La2AgZn4Ge3 [P-4m2], neutral Zn_La defect, periodic cell with 30 atoms by DFT-r2SCAN => mean outward relaxation of the nearest neighbours around the defect -0.020 Å, largest displacement of a host atom 0.173 Å
ordered Ta0.8Nb0.2 [I4/m], neutral Ta_Nb defect, periodic cell with 25 atoms by DFT-PBEsol => DOS near EF (about ±0.4 eV) 1.329 states/eV per atom
Pt3SO3 [R-3c] by DFT-PBEsol => volume per atom 13.9 A^3/atom
Ni2MnGa [I4/mmm], (100) facet, 7.5 Å thick by DFT-PBEsol => net spin moment 1.05 μ_B/atom
Mg2Cr2O7, (110) film, about 15 Å thick (on the ordered crystal's own axes) by DFT-r2SCAN => electron affinity (EA) 4.73 eV
AgCrTe2 [R-3m], (11-20) facet, 3.9 Å thick by r2SCAN+SOC => net spin moment 0.76 μ_B/atom
PtPd8Sn2, (001) film, about 12 Å thick (on the ordered crystal's own axes) by r2SCAN-L => DOS near EF (about ±0.2 eV) 0.586 states/eV per atom
RuRh4Al5 [P4/mmm], (101) surface, 8.7 Å film by DFT-HSE06 (remark: doubtful: it includes the strain energy of another functional's geometry) => surface energy γ 2.93 J/m^2